Al4Ga2P3Sb3 [P-4m2] was studied in LDA (remark: doubtful: it includes the strain energy of another functional's geometry), where its E_f equals -0.3 eV atom⁻¹.